First-principles data

With HSE06, we obtain for a defect pair of C incorporated on the O sublattice and Zr incorporated on the Al sublattice in corundum (aluminium oxide) (charge 0, spin 1/2, about C1 symmetry, nucleus: O with 3 Al at 1.84 to 1.98 Å and 1 Zr at 2.08 Å, 4.05 Å from the atom with the most spin) an isotropic ¹⁷O HFCC of -17.3 MHz, an anisotropic part b of the ¹⁷O hyperfine interaction (A∥ = a_iso + 2b) of -4.88 MHz, a ¹⁷O quadrupolar coupling constant C_Q of 2.35 MHz, an asymmetry parameter η of 0.77, a spin density integrated over the atom's Voronoi cell of 0.026 electrons and a PAW-sphere s spin population of the atom of 0.002 electrons. With PBEsol on HSE06 geometries, we obtain for interstitial Ag in monoclinic HfO2 (P21/c) (charge +2, spin 1/2, about Ci symmetry, nucleus: O with 3 Hf at 2.03 to 2.14 Å, 4.74 Å from the atom with the most spin, mean of 2 alike) an isotropic ¹⁷O HFCC of -2.08 MHz, an anisotropic part b of the ¹⁷O hyperfine interaction (A∥ = a_iso + 2b) of -1.84 MHz, a ¹⁷O quadrupolar coupling constant C_Q of 0.51 MHz and a spin density integrated over the atom's Voronoi cell of 0.012 electrons. With r²SCAN on HSE06 geometries, we obtain for Al on Zr's site next to C on O's site in monoclinic ZrO2 (P21/c) (charge +2, spin 1/2, on the O site with 3 Zr at a mean 2.09 Å, about C1 symmetry, nucleus: O with 1 Al at 1.88 Å and 3 Zr at 2.19 to 2.30 Å, 2.72 Å from the atom with the most spin) (remark: in a test radical the isotropic part was over 25% off the all-electron value) an isotropic ¹⁷O HFCC of -8.81 MHz and an anisotropic part b of the ¹⁷O hyperfine interaction (A∥ = a_iso + 2b) of -2.44 MHz. Calculations on a defect pair of Al incorporated on the Zr sublattice and W incorporated on the Hf sublattice in ordered Hf0.5Zr0.5O2 (Pc, #7) (polar orthorhombic phase, Hf and Zr in alternate (001) planes, charge +2, spin 1/2, about C1 symmetry, nucleus: O with 1 W at 1.97 Å and 2 Zr at 2.09 to 2.39 Å, 2.7 Å from the atom with the most spin) with HSE06 yield an isotropic ¹⁷O HFCC of -7.78 MHz, an anisotropic part b of the ¹⁷O hyperfine interaction (A∥ = a_iso + 2b) of -6.96 MHz, a ¹⁷O quadrupolar coupling constant C_Q of -3.59 MHz, an asymmetry parameter η of 0.73, a spin density integrated over the atom's Voronoi cell of 0.038 electrons and a PAW-sphere s spin population of the atom of 0.001 electrons.